Compound	Symmetry	Case	Theory	Remark	Result	experiment
VWCN	R3m	(11-20) surface, 6.1 Å film	DFT-PBE	-	D(E) averaged from about 0.2 eV below to about 0.2 eV above E$_{F}$ 0.497 states/eV per atom	-
(010)-oriented SiO$_{2}$ surface	Cc	4.3 Å thin film	non-SCC DFTB (tight binding)	-	surface energy per unit area 0.7 J m-2	SiO2 (amorphous): mean surface energy 0.259 J/m² (296 K, heat of solution)
spinel In$_{2}$CdO$_{4}$	Fd$\bar{3}$m	-	MS2	-	theoretical width of the largest electronic gap close to E$_{F}$ 1.047 eV; theoretical occupied-unoccupied gap 1.047 eV	-
Mo$_{2}$NbTaTi$_{2}$Si$_{12}$	C2	-	DFT-PBE	doubtful: it includes the strain energy of another functional's geometry	mixing enthalpy with respect to P2 TiNbMoSi$_{6}$ and P2 TiTaMoSi$_{6}$ -0.098 meV per atom	-
(100)-oriented ordered Hf$_{0.5}$Zr$_{0.5}$O$_{2}$ surface	I$\bar{4}$m2	6.0 Å thin film	HSE06@PBE	-	valence band maximum below the vacuum level 7.7 eV	-
Ni$_{3}$Pt$_{2}$PdCo$_{3}$Fe$_{3}$	Pm	-	DFT (r2SCAN)	-	D(E) averaged from about 0.4 eV below to about 0.4 eV above E$_{F}$ 0.781 states/eV per atom; spin polarization near the Fermi level -61.72 %; largest atomic spin magnetic moment 3.047 Bohr magnetons	-
(11$\bar{2}$0)-oriented ordered Ba$_{0.5}$Sr$_{0.5}$F$_{2}$ surface	R$\bar{3}$m	6.4 Å thin film	LDA (VWN)	doubtful: it includes the strain energy of another functional's geometry	surface energy per unit area 0.6 J m-2	-
(100)-oriented Al$_{3}$As$_{2}$Sb surface	Imm2	8.3 Å thin film	DFT-PBEsol	-	surface energy per unit area 0.7 J m-2	-
A15 PtMo$_{3}$	-	neutral platinum-on-molybdenum antisite defect (Pt$_{Mo}$), calculated in a cell of 32 atoms	DFT-PBEsol	-	average outward displacement of the defect's nearest neighbors -0.002 Å; maximum host-atom displacement 0.070 Å	-
SnCuO$_{2}$	-	silver-for-copper substitution (Ag$_{Cu}$) in a sheet, dopant: Ag, 11.1%	DFT-PBE	doubtful	D(E) averaged from about 0.4 eV below to about 0.4 eV above E$_{F}$ 0.341 states/eV per atom	-
wurtzite CdTe	P63mc	(11-20) surface, 11.5 Å film	DFT (LDA)	-	electron affinity χ 4.0 eV	CdTe (zinc blende, F-43m): electron affinity 4.28 eV (300 K)
Zr2SnGeO8	I-42m	-	DFT-PBE	-	V/N 11 Å³/atom	-
ZrHfBr$_{4}$Cl$_{4}$	P2	-	PBE0	-	theoretical VBM–CBM gap 4.8 eV	-
Nb2SC MAX phase	P63/mmc	(11-20) surface, 6.5 Å film	DFT-PBE	-	D(E) averaged from about 0.2 eV below to about 0.2 eV above E$_{F}$ 0.791 states/eV per atom	-
hexagonal NiSb	-	-	LAK	-	D(E) averaged from about 0.4 eV below to about 0.4 eV above E$_{F}$ 0.504 states/eV per atom	-
(110)-oriented zinc-blende Si$_{0.5}$Ge$_{0.5}$ surface	F$\bar{4}$3m	H-terminated 7.9 Å slab	PBE0@PBE	-	valence band maximum below the vacuum level 5.3 eV	-
Ni$_{3}$Sb$_{4}$	C2/m	-	DFT-PBEsol	-	a-axis lattice constant 12.20 Å; b-axis lattice constant 4.003 Å; unit cell dimension c 5.419 Å; theoretical density 8.633 g cm⁻³; mean nearest-neighbour (NN) spacing 2.579 Å; β (conventional cell) 105.4 °	-
rh-In$_{2}$O$_{3}$	-	-	RPBE	-	theoretical VBM–CBM gap 1.1 eV	optical gap 3.7 eV (corundum (α))
stage-1 LiC$_{6}$	-	neutral interstitial nitrogen atom (N$_{i}$), 42-atom cell, Li-rich growth conditions	r2SCAN+D4	doubtful: it includes the strain energy of another functional's geometry	formation energy 5.1 eV	-
SnTaS$_{2}$	P6$_{3}$/mmc	-	DFT (r2SCAN)	-	D(E) averaged from about 0.4 eV below to about 0.4 eV above E$_{F}$ 0.293 states/eV per atom	-
ordered Nb$_{0.25}$Ta$_{0.75}$Si	Pmm2	-	DFT (LDA)	-	D(E) averaged from about 0.4 eV below to about 0.4 eV above E$_{F}$ 0.423 states/eV per atom	-
(11$\bar{2}$0)-oriented ordered Cs$_{0.5}$Na$_{0.5}$Cl surface	R$\bar{3}$m	6.7 Å thin film	HSE06@PBE	-	valence band maximum below the vacuum level 6.5 eV	-
rock-salt TiC	Fm$\bar{3}$m	tungsten-for-titanium substitution (W$_{Ti}$), substitution level 1/16	DFT (r2SCAN)	-	substitution energy 1.2 eV	-
Al$_{2}$MgSe$_{4}$ spinel	-	-	PBEsol+U	-	average electron effective mass 0.36 mₑ	-
Pt$_{2}$SnS$_{6}$	P$\bar{3}$m1	neutral sulfur vacancy defect (Vac$_{S}$) (site 3 of 3), 36-site supercell, all Δμ = 0 relative to the elemental phases	SevenNet-0+D3(BJ) (machine-learned potential)	-	formation energy 1.0 eV	-
(010)-oriented CuIrGe$_{2}$ surface	Pnnm	9.8 Å thin film	optB88-vdW	-	D(E) averaged from about 0.2 eV below to about 0.2 eV above E$_{F}$ 0.557 states/eV per atom	-
(11$\bar{2}$0)-oriented CdHgSTe surface	R3m	8.9 Å thin film	DFT (r2SCAN)	-	surface energy per unit area 0.2 J m-2	-
CdZn$_{4}$S$_{4}$Se	Cm	-	PET-MAD-S 1.6 (machine-learned potential)	-	E$_{f}$ -0.9 eV/atom	-
(010)-oriented TiZrPb$_{2}$O$_{6}$ surface	Amm2	4.0 Å thin film	DFT (LDA)	-	valence band maximum below the vacuum level 5.3 eV	-
TaScGe$_{2}$Te$_{2}$	P4mm	-	DFT-PBEsol	-	D(E) averaged from about 0.4 eV below to about 0.4 eV above E$_{F}$ 0.312 states/eV per atom	-
Ga$_{2}$In$_{3}$P$_{3}$As$_{2}$	Cm	neutral arsenic vacancy defect (Vac$_{As}$) (next to 1 Ga and 3 In), 30-site supercell, all Δμ = 0 relative to the elemental phases	AM05	doubtful: it includes the strain energy of another functional's geometry	formation energy 2.0 eV	-
1T-Sc2CCl2	P-3m1	sheet, 3 layers	HSEsol	-	theoretical VBM–CBM gap 1.6 eV	-